Calculated properties

r2SCAN run on tetragonal ordered ScHf0.5Zr2Ti0.5 (P4/mmm, no. 123), He_i (q = 0) center, pure-element reservoirs, 32-atom supercell finished: formation energy = 1.93 eV
LDA run on orthorhombic Ba2Cu3O5 (Immm, no. 71) finished: density of states within about 0.2 eV of the Fermi level = 0.317 states/eV per atom
LDA run on orthorhombic CoGa2Al6 (Immm, no. 71), (110) slab, slab thickness = 13.5 Å finished: density of states within about 0.2 eV of the Fermi level = 0.242 states/eV per atom
SG4 run on Ti5WRu6, thin film exposing the (001) face, approximately 13 Å thick, {110} in cubic notation finished: work function = 4.47 eV
LDA run on monoclinic HfSeTe (Pm, no. 6) (remark: doubtful: it includes the strain energy of another functional's geometry) finished: formation energy = -1.07 eV per atom
r2SCAN run on WFe2Ni (I-4m2), (100) surface, 5.4 Å film finished: work function = 4.63 eV
SCAN+rVV10 run on monoclinic MnPtSe4 (P2/m, no. 10) finished: magnetic moment = 0.51 μB per atom
MACE-MPA-0 (machine-learned potential) run on 15R-SiC (R3m), Ru substituting for Si (site 2 of 5), 1 in 20 finished: substitution energy = 3.50 eV
PBEsol run on cubic Ti4CO3 (Pm-3m, no. 221) finished: density of states within about 0.4 eV of the Fermi level = 0.553 states/eV per atom, highest zone-centre vibration of the computed cell = 610.6 cm⁻¹
GFN1-xTB (tight binding) run on cubic ordered AlAs0.75P0.25 (Pm-3m, no. 221) finished: volume = 16.6 Å³ per atom
r2SCAN+SOC run on La9In3C2 (P-3m1), neutral In vacancy (site 2 of 2), 28-atom cell finished: density of states within about 0.4 eV of the Fermi level = 0.857 states/eV per atom
r2SCAN+SOC run on tetragonal Mg3WRh4 (I4/mmm, no. 139), Rh_W (q = 0) center, 32 atoms per supercell finished: density of states within about 0.4 eV of the Fermi level = 0.432 states/eV per atom
r2SCAN run on trigonal TaSi2 (tantalum disilicide) (P3_112, no. 151), Sn_Ta center, 1-in-9 replacement finished: lattice constant a = 4.788 Å, lattice constant c = 6.673 Å, mean distance from the doped site to its 10 nearest neighbours = 2.829 Å, change in volume per atom = 2.491 %
r2SCAN+D3(BJ) run on monoclinic Sc3InGa4O12 (C2/m, no. 12) (remark: doubtful: it includes the strain energy of another functional's geometry) finished: formation energy = -2.75 eV per atom
PBEsol run on orthorhombic Ni2InSn2 (Pmmn, no. 59), (100) slab, slab thickness = 4.4 Å finished: surface energy = 0.89 J/m²
r2SCAN+D3(BJ) run on monoclinic As2Se3 (P21/c) finished: theoretical widest gap near the Fermi level = 1.539 eV, theoretical gap between filled and empty levels = 1.539 eV; vs experimental value: band gap = 2.1 eV (crystalline)
r2SCAN+rVV10 run on Al2B5N5As2 (R3m) finished: lattice constant a = 2.791 Å, lattice constant c = 59.14 Å
HSEsol run on Ti2VMo2 (R-3m) finished: theoretical band gap = 0.00 eV
r2SCAN run on Ca5Ge3H (I4/mcm), neutral H vacancy, 36-atom cell finished: density of states within about 0.4 eV of the Fermi level = 0.469 states/eV per atom
MACE-MPA-0 (machine-learned potential) run on gamma′-Ni3Al (Pm-3m), Pt substituting for Ni, 1 in 24 finished: substitution energy = -0.53 eV
PBEsol run on Au3AgCu2 (P4/mmm), (101) surface, 10.9 Å film finished: density of states within about 0.2 eV of the Fermi level = 0.309 states/eV per atom
HSE06 run on tetragonal Ir2AgZn9 (P4/mmm, no. 123), Al_Zn center (site 1 of 4), 1-in-36 replacement (remark: doubtful: it includes the strain energy of another functional's geometry) finished: substitution energy = 0.08 eV
r2SCAN run on tetragonal BeZnGe2As4 (I-4, no. 82), In_Ge center (site 1 of 2), doped with 25% indium finished: lattice constant a = 5.569 Å, lattice constant c = 11.19 Å, mean distance from the doped site to its 4 nearest neighbours = 2.598 Å, change in volume per atom = 2.714 %
PBEsol run on cubic BaPt4In (F-43m, no. 216), Va_In (q = 0) center, 24 atoms per supercell finished: density of states within about 0.4 eV of the Fermi level = 0.429 states/eV per atom
HSE06 run on monoclinic AlB3PAs3 (Pm, no. 6) finished: theoretical band gap = 0.50 eV
PBEsol run on MgLa2MoO6 (R-3), neutral La vacancy, 30-atom cell, from the pure elements finished: formation energy = 4.15 eV
PBEsol run on tetragonal NbPt9Ga2 (P4/mmm, no. 123) finished: density of states within about 0.4 eV of the Fermi level = 0.446 states/eV per atom
PET-OMat-S (machine-learned potential) run on Sr2MgBi2 (Cmc21) finished: bulk modulus = 26 GPa
SevenNet-l3i5+D3(BJ) (machine-learned potential) run on trigonal Cs2AgCoCl6 (P-3m1, no. 164) finished: volume = 27.5 Å³ per atom
PBEsol run on monoclinic Ba2MnO3 (C2/c, no. 15), Rb_Ba center (site 2 of 2), 1-in-8 replacement (remark: not the ground state) finished: substitution energy = 1.52 eV
PBEsol run on tetragonal Ga2Se5 (I4/m, no. 87) finished: theoretical band gap = 1.49 eV
HSE06 run on rhombohedral MgCo2BiO6 (R3, no. 146), Va_Co (q = 0) center (site 1 of 2), pure-element reservoirs, 40-atom supercell (remark: doubtful: it includes the strain energy of another functional's geometry) finished: formation energy = 3.43 eV